* SiC (P63mc), single Shockley stacking fault (3,1) on (0001), 4H polytype, Zhdanov numbers counted towards the Si face, under 2% compressive biaxial strain in the plane, repeated every 51 Å: HSE06 on r²SCAN geometries (remark: not checked against measurements) calculated bandgap of the fault-free crystal 2.986 eV